La₂O₅PtRa (space group P4/mbm) was studied in r²SCAN + SOC, where its hole-band spin splitting equals 0.00 meV, its valence-band spin-splitting constant equals 0.00 eV Å, its spin splitting Δ_CB equals 0.00 meV and its spin-splitting parameter α of the conduction band equals 0.00 eV Å.